| compound | case | theory | remark | result |
|---|---|---|---|---|
| (1̄11) face of bare monoclinic ZrO₂ | ordered monolayer of the phosphonic acid C12H24F3O3P (R-PO(OH)2 → RPO3H* + H*, R = 12,12,12-trifluorododecyl, H* on a surface anion), areal density 4.51 nm⁻², 2-molecule supercell | rev-vdW-DF2 | this kind of calculation missed its lab check; such changes were mostly too negative; a proton has passed between the heads, so the equation gives their average form | work function change upon coating (vacuum level shift, no band bending) 0.78 eV |
| adsorbate-free RuAl(110) | ordered monolayer of the phosphonic acid C11H26NO3P (R-PO(OH)2 → RPO3H* + ½ H2, R = 11-aminoundecyl), areal density 3.99 nm⁻², 1-molecule supercell | r2SCAN+rVV10 on rev-vdW-DF2 geometries | this kind of calculation missed its lab check; r2SCAN+rVV10's magnetism here may be an artefact; such changes were mostly too negative | work function difference (coated minus uncoated) -2.05 eV |
| pristine (110) facet of Ta | ordered monolayer of the carboxylic acid C7HF5O2 (R-COOH → RCOO* + ½ H2, R = pentafluorophenyl), areal density 3.26 nm⁻², 2-molecule supercell | r2SCAN+rVV10 on rev-vdW-DF2 geometries | this kind of calculation missed its lab check; such changes were mostly too negative; a carboxylate has bent over, and binds through its carbon too | work function difference (coated minus uncoated) -0.16 eV |
| pristine (111) facet of Rh | ordered monolayer of the thiol C11H24S (R-SH → RS* + ½ H2, R = undecyl), areal density 4.02 nm⁻², 1-molecule supercell | r2SCAN+rVV10 on rev-vdW-DF2 geometries | this kind of calculation missed its lab check; such changes were mostly too negative | work function difference (coated minus uncoated) -1.53 eV |
| bare Ir(111) | ordered monolayer of the phosphonic acid C6H7O3P (R-PO(OH)2 → RPO3H* + ½ H2, R = phenyl), 5.24 molecules per nm², 2 per cell | optB88-vdW on rev-vdW-DF2 geometries | this kind of calculation missed its lab check; such changes were mostly too negative; noisy by about 0.05 eV | work function difference (coated minus uncoated) -3.13 eV |
| pristine (111) facet of Al | ordered monolayer of the amine C12H27N (R-NH2 → RNH2*, R = dodecyl), areal density 4.15 nm⁻², 2-molecule supercell | BEEF-vdW on rev-vdW-DF2 geometries | this kind of calculation missed its lab check; such changes were mostly too negative; a thicker slab binds a little more weakly; its size may be too small, as electrons may leak into the layer | work function difference (coated minus uncoated) -2.45 eV |
| pristine (111) facet of Pt | ordered monolayer of the carboxylic acid C12H25NO2 (R-COOH → RCOO* + ½ H2, R = 11-aminoundecyl), areal density 3.75 nm⁻², 1-molecule supercell | rev-vdW-DF2 | this kind of calculation missed its lab check; such changes were mostly too negative | work function difference (coated minus uncoated) -2.85 eV |